Computed values

compound  symmetry  case  method  result
BRh$_{6}$Ti$_{2}$  Fm$\bar{3}$m  -  DFT (r2SCAN)  compression modulus 251 GPa
C$_{2}$O$_{6}$Y  I$\bar{4}$2d  -  DFT (r2SCAN)  total magnetic moment per atom 0.11 μ_B/atom
FeMnO$_{5}$Y  Pbam  -  r²SCAN+U  atomic volume 11.1 Å³/atom
Fe$_{2}$(C$_{2}$O$_{4}$)(HPO$_{4}$)$_{2}$·2H$_{2}$O  P$\bar{1}$  -  r²SCAN+U+rVV10  largest site-resolved magnetic moment 3.98 μB; μ_0M_s 0.00 T; FM stabilisation energy against the most favourable competing order -14 meV per magnetic atom
MgOY$_{2}$  R$\bar{3}$m  -  DFT (r2SCAN)  theoretical density 4.22 g/cc; formation energy ΔE$_{cp}$ relative to the most competing phases 180 meV atom⁻¹; cohesive energy 4.69 eV/atom; total density of states (TDOS) at E$_{F}$ 0.41 per eV per atom
AsCuMg  P4/nmm  -  DFT (r2SCAN)  mass of S taken up in step 1 relative to initial sample mass 14.8 %
Se$_{5}$Ta  Cmcm  -  rev-vdW-DF2  total magnetic moment per atom 0.00 μ_B/atom
CsCu$_{2}$Sb$_{2}$  C2/m  no spin  DFT (r2SCAN)  atomic volume 28.4 Å³/atom
Al$_{2}$Ba$_{5}$O$_{13}$Y$_{2}$Zr  P6$_{3}$/mmc  -  DFT (r2SCAN)  theoretical density 5.22 g/cc; formation energy ΔE$_{cp}$ relative to the most competing phases 15 meV atom⁻¹; cohesive energy 6.36 eV/atom
hexagonal antiperovskite Ba$_{3}$NSb  P6$_{3}$/mmc  -  evGW0 from r²SCAN  minimum direct band gap (evGW0) 1.53 eV
Ag$_{2}$CdS$_{3}$SiTe  Cm  -  HSE06, with r²SCAN's spin-orbit correction  calculated absorber band gap in the cell 1.53 eV
Zr3C2Bi  P63/mmc  -  DFT (r2SCAN)  G-modulus 82 GPa; tensile modulus 207 GPa
(114)-oriented AuMg$_{4}$Rh$_{3}$ surface  I4/mmm  -  DFT (r2SCAN)  γ$_{surf}$ 1.56 J/m^2
O$_{6}$Pb$_{4}$Ti  Cc  -  G₀W₀@r²SCAN (with r²SCAN's spin-orbit coupling added)  calculated minimum direct band gap (G0W0+SOC) 3.37 eV; calculated difference between the direct and fundamental band gaps (G0W0+SOC) 0.05 eV
CdIn2GeN4  I-42m  -  r²SCAN+rVV10  E$_{f}$ -0.15 eV/atom
tetragonal Ruddlesden-Popper Hf$_{2}$O$_{7}$Sr$_{3}$  I4/mmm  -  G0W0 with spin-orbit coupling  calculated VBM–CBM gap 5.94 eV
(100)-oriented C15b HfNi$_{5}$ surface  -  -  DFT (r2SCAN)  vacuum work function 4.72 eV
Ca$_{4}$Mo$_{3}$O$_{10}$  I4/mmm  -  r²SCAN+DMFT at 600 K  proportion of states on the magnetic ions at the poorer edge of the DMFT band gap, defined as 0 if the gap is absent or set by a broad band 0.00 %
calcite-type BFeO$_{3}$  -  start: r²SCAN  spin-polarised G₀W₀@r²SCAN (with PBEsol+U's spin-orbit coupling added)  r2SCAN+G0W0 band gap with SOC 3.26 eV; CBM spin splitting (G0W0+SOC, r²SCAN starting point) 0.00 eV; spin-orbit-corrected offset of the lowest empty d level above E$_{C}$ in single-shot GW starting from r2SCAN 0.00 eV
P$_{2}$Sc$_{3}$  Pnma  -  DFT-PBEsol  theoretical density 3.56 g/cc; formation energy ΔE$_{cp}$ relative to the most competing phases 24 meV atom⁻¹; total density of states (TDOS) at E$_{F}$ 1.12 per eV per atom
Cs3IrO4  I4/mmm  -  DFT (r2SCAN)  atomic volume 22.9 Å³/atom
Ba$_{2}$BiIrO$_{6}$  R$\bar{3}$  -  DFT (r2SCAN)  calculated VBM–CBM gap 0.12 eV
SrPd2Bi2  P21/m  (11-2) surface  DFT (r2SCAN)  γ$_{surf}$ 0.65 J/m^2
MgGaAlTe4  I-4  -  DFT (r2SCAN)  compression modulus 30 GPa